calcium iron oxide CaFe4O7 (space group C2/c) / PBE+U / lattice constant a: 14.19 Å / lattice constant b: 9.674 Å / lattice constant c: 5.539 Å / β of the conventional cell: 111.3 °
K4Sb2O5 (space group Amm2), -3.6% uniaxial strain along [001] / GGA-PBE / lattice constant a: 6.511 Å / lattice constant b: 3.920 Å / lattice constant c: 18.25 Å / density: 3.422 g/cm³ / mean distance to the nearest neighbour: 2.239 Å / shortest distance from K to its first shell of neighbours: 2.660 Å
SnTiSSe3, 2D slab, +2% uniaxial strain along a shortest lattice vector / GGA-PBE / lattice constant a: 3.714 Å / lattice constant b: 6.554 Å / mean distance to the nearest neighbour: 2.545 Å / height between the outermost atoms: 3.105 Å / shortest distance from Sn to its first shell of neighbours: 2.649 Å / longest distance from Sn to its first shell of neighbours: 2.842 Å
Sn2Cs2Cl3Br3 (space group P4mm), +1.6% biaxial strain in the (110) plane / GGA-PBEsol / lattice constant a: 5.663 Å / lattice constant c: 11.55 Å / density: 3.811 g/cm³ / mean distance to the nearest neighbour: 2.988 Å / shortest distance from Cl to its first shell of neighbours: 2.684 Å / longest distance from Cl to its first shell of neighbours: 2.882 Å
Pu2C3-type diyttrium tricarbide / GGA-PBEsol / lattice constant a: 8.147 Å / density: 5.254 g/cm³ / mean distance to the nearest neighbour: 1.796 Å / shortest distance from C to its first shell of neighbours: 1.339 Å / longest distance from C to its first shell of neighbours: 1.339 Å [measured: a = 8.233 Å (Pu2C3 type, prepared at 70 kbar, 1300 C, X-ray diffraction), density 5.09 g/cm³ (Pu2C3 type, X-ray density; prepared at 70 kbar, 1300 C, X-ray diffraction)]
cadmium zinc sulfide CdZn2S3 (space group Imm2), +0.5% biaxial strain in the (100) plane / GGA-PBE / lattice constant a: 3.927 Å / lattice constant b: 11.94 Å / lattice constant c: 5.657 Å / density: 4.248 g/cm³ / mean distance to the nearest neighbour: 2.396 Å / shortest distance from S to its first shell of neighbours: 2.363 Å
SnSi3C2Ge2 (space group P3m1) / LDA / lattice constant a: 3.567 Å / lattice constant c: 23.93 Å / density: 4.689 g/cm³ / mean distance to the nearest neighbour: 2.063 Å / shortest distance from Ge to its first shell of neighbours: 2.277 Å / longest distance from Ge to its first shell of neighbours: 2.381 Å
HfSiCSn (space group R3m), at 3 GPa / GGA-PBE / lattice constant a: 3.224 Å / lattice constant c: 47.32 Å / density: 7.889 g/cm³ / mean distance to the nearest neighbour: 2.255 Å / mean distance from the Hf site to its first shell of neighbours: 3.024 Å
SnSi5C3Ge3 (space group P3m1), +1% uniaxial strain along [0001] / GGA-PBE / lattice constant a: 3.578 Å / lattice constant c: 18.21 Å / density: 4.218 g/cm³ / mean distance to the nearest neighbour: 2.088 Å / shortest distance from C to its first shell of neighbours: 1.898 Å / longest distance from C to its first shell of neighbours: 2.139 Å
Fe2CoNi (space group P-6m2) / GGA-PBEsol / lattice constant a: 2.454 Å / density: 9.004 g/cm³ / mean distance to the nearest neighbour: 2.454 Å
cobalt zinc oxide CoZnO2 (space group P3m1), spins ferromagnetic / GGA-PBEsol / lattice constant a: 3.189 Å / lattice constant c: 5.238 Å / density: 5.625 g/cm³ / mean distance to the nearest neighbour: 1.952 Å
HfTiCSi (space group Pmn21), -1.2% biaxial strain in the (001) plane / GGA-PBEsol / lattice constant a: 3.003 Å / lattice constant b: 6.871 Å / lattice constant c: 5.099 Å / density: 8.410 g/cm³ / mean distance to the nearest neighbour: 2.199 Å / shortest distance from Ti to its first shell of neighbours: 2.109 Å